First-principles data

## shorted Hf0.5Zr0.5O2-based FeCAP (Pca21 phase, (111) orientation) with Rh(111) electrodes, 6 cation planes thick, ordered alloy, fcc Rh strained to fit the film, abrupt single-domain model, polarization counted from cubic fluorite, with 1/2 O added and 1/2 H added for each outermost cation at its top interface, polarized toward the top interface
LDA on r2SCAN+rVV10 geometries results
remark: not checked against measurements
electron barrier shift ΔΦe at the upper interface (nonstoichiometric minus stoichiometric): 0.36 eV

## 3-atom Pd cluster on bare C54 TiSi2, (001) face, lowest form found, including any reaction with the surface
r2SCAN+rVV10 results
remark: may include a change of the surface itself; it reacts with the surface, and a lower structure may well be missing; the thin slab distorts; the surface is metastable, as it has a lower form
minimum Pd–Pd distance within the cluster: 2.99 Å
closest contact with a surface Si atom: 2.28 Å
cluster charge by Bader (QTAIM) partitioning: -2.51 e
net Hirshfeld spin moment of the cluster: 0.0 μ_B
energy to detach the cluster from the support with its shape held frozen (positive if bound): 14.12 eV

## aqueous conversion of [CeF3(OH)(H2O)3] (pentagonal bipyramidal, singlet) to [CeF3(OH)(H2O)2] (octahedral, singlet), balanced by liquid water
LC-ωPBE-D3(BJ)/SMD//B3LYP-D4 with no outer waters results
remark: not checked against measurements
standard Gibbs energy difference (products − reactants) at 25 °C: -11.3 kJ/mol

## a-Al2O3-coated a-InGaZn4O7, Zn atom (bonded to 1 N at 1.93 Å and 3 O at 1.95 to 2.17 Å; bonded to the added N; 2.9 Å into the amorphous InGaZn4O7 from the interface) at an O vacancy with added N (charge 0; spin moment 1 μB; 2.2 Å into the amorphous InGaZn4O7 from the interface) in a stack
r2SCAN ΔSCF on HSE06 geometries results
remark: atoms' shifts narrowly missed their lab check; one small model of the interface; the mean of any spin-split line
ΔEB(Zn 2p) relative to the same atom in the defect-free system: -0.28 eV

## titanium carbide (TiC) (Fm-3m), F trapped at a vacancy of C
PBEsol on rescaled r2SCAN geometries results
remark: not checked against measurements
log10 of the vacancy-to-host-atom ratio at which half of the fluorine is trapped at 100 °C: -43.8
log10 of the vacancy-to-host-atom ratio at which half of the fluorine is trapped at 400 °C: -24.0
log10 of the vacancy-to-host-atom ratio at which half of the fluorine is trapped at 800 °C: -14.9

## OH-terminated α-cristobalite SiO2(101) with 4.9 OH nm⁻² as single silanols, reaction O-AlBr2* + NH3 → O-AlBr(NH2)* + HBr (co-reactant's ligand exchange; following O-H* + AlBr3 → O-AlBr2* + HBr; the grafted Al is bonded to one O and one OH of the surface), 1.63 nm² cell
HSE06-D3(BJ)//r2SCAN+rVV10 with a ωB97M-V cluster correction results
remark: not checked against measurements; includes a rearrangement of the surface
E_ads before reaction (negative = bound): -1.20 eV

## low-density a-InGaZnO4 (ρ = 5.53 g/cm³), nearest metal to an H on metal at an O vacancy holding one H (charge -1; with two electrons trapped on metals)
LAK on r2SCAN geometries results
remark: such values missed their lab check, which had only other elements; a learned potential made the glass; some sites may ionize in a larger cell; some sites aren't minima in HSE06; most sites are probably less stable than at charge +1
¹¹⁵In NMR quadrupolar coupling magnitude abs(C_Q), averaged over 4 In sites: 319 MHz
¹¹⁵In quadrupole coupling e²qQ/h (C_Q), smallest magnitude among 4 sites occupied by In: 212 MHz
largest absolute ¹¹⁵In quadrupole coupling constant C_Q among 4 sites where the atom is In: 584 MHz
1σ scatter of absolute ¹¹⁵In C_Q values over 4 sites occupied by In: 177 MHz

## hafnon (HfSiO4), boron-aluminum pair (B_Si–Al_Si), charge -1, spin 1/2, about Cs symmetry, nucleus: Si with 4 O at 1.63 to 1.64 Å, 4.15 Å from the atom with the most spin
DD-PBE0 on HSE06 geometries results
remark: the isotropic part lacks core polarization
A_iso(²⁹Si): 0.74 MHz
²⁹Si anisotropic HFCC A_aniso (A∥ = A_iso + 2A_aniso): -0.18 MHz

## HfO2 (Pca21), Ta on Hf's site, charge -1, spin 1, about C1 symmetry, nucleus: O with 3 Hf at 2.03 to 2.14 Å, 3.54 Å from the atom with the most spin
PBEsol on HSE06 geometries results
remark: the electron may be partly the host's own
isotropic hyperfine interaction with the oxygen-17 nucleus: -5.37 MHz
A_dip(¹⁷O) (A∥ = A_iso + 2A_dip): -0.96 MHz
e²qQ/h for ¹⁷O: 1.41 MHz
Voronoi spin population of the atom: 0.027 electrons

## [WO3(C2H3NO2)(H2O)]²⁻ dianion in the aqueous phase, octahedral, singlet, ligand bound by 1 O on N and 1 carbonyl O; ligand, in any protonation state: acetohydroxamate
B3LYP-D4/C-PCM with 12 explicit outer waters results
mean bond length from W to the ligand's O on N: 2.054 Å
⟨r(W–O_carbonyl)⟩: 2.180 Å
mean W–oxo bond distance: 1.786 Å
average W–OH₂ bond length: 2.407 Å
H-bond count with outer waters (solute as donor): 2
number of H-bonds accepted from outer-shell waters: 10

## SiH2Cl2* → SiHCl2* + H* on Ru/Si-terminated CsCl-type RuSi(110) with 7.2 Cl/nm² preadsorbed, 0.97 nm² cell
harmonic transition-state theory on optB88-vdW//rev-vdW-DF2 results
remark: the same calculation in rev-vdW-DF2 missed its lab check on clean surfaces' barriers; the surface itself rearranges
common logarithm of the reaction probability per surface collision from the gas phase at 300 °C, layer blocking not included: -2.1

## tantalum boride (TaB2) (P6/mmm), potassium diffusing by the vacancy mechanism, on Ta's site, paired with a vacancy of Ta
optB86b-vdW on r2SCAN geometries results
remark: the same calculation in r2SCAN missed its lab check
diffusion activation energy at constant vacancy concentration: 6.35 eV